Compound, Symmetry, System, expt., Functional, Remark, Result
orthorhombic ordered Hf0.5Zr0.5O2(100) surface, Pmmn, thickness t = 7.2 Å, -, LDA, -, E_vac − E_CBM 2.82 eV
dhcp Al, P63/mmc, "(0001) surface, 11.6 Å film", Al (Fm-3m): mean surface energy = 1.08 J/m² (polycrystal), PBE, doubtful: it includes the strain energy of another functional's geometry, γ_surf 0.81 J/m^2